DFT results

We ran r2SCAN meta-GGA on AlGa4PAs4 (R3m) and found that its hole conductivity effective mass (directional harmonic mean) is 0.169 m_0. We ran r2SCAN meta-GGA on MgAg₂GeTe₄ (Ama2, #40) (remark: doubtful: the gap is so narrow that the bands may be inverted) and found that its hole conductivity effective mass (directional harmonic mean) is 0.183 m_0.